Simulation summary

compound  symmetry  case  functional  remark  result
Ni2Cu2Al3 intermetallic  R3m  -  MS0  doubtful: it includes the strain energy of another functional's geometry  formation energy -0.1 eV per atom
barium thorium silver selenide Ba2ThAg2Se5  C2/m  (100)-oriented surface, 12.7-Å-thick slab  r2SCAN+D3(BJ)  -  electron affinity 3.1 eV